amorphous InGaZnO₄ quenched at 270 K/ps, O atom (bonded to 1 In, 1 Ga and 1 Zn; to 1 In, 2 Ga and 1 Zn without the defect; 3.01 Å from the defect) at interstitial H (charge +1; as a hydroxyl; nearest metals Zn at 2.2 Å, Ga at 2.4 Å, Zn at 2.6 Å, Zn at 2.7 Å and In at 2.7 Å)
functional: r2SCAN
remark: not checked against measurements; a learned potential made the glass; without the cell's charged background, about 0.2 eV higher per unit of positive charge; with the core hole its sign may differ
initial-state O 1s core-level shift (CLS) from the mean O binding energy in the defect-free film: 0.98 eV
initial-state O 1s core-level binding energy shift relative to the same atom in the defect-free structure: 0.31 eV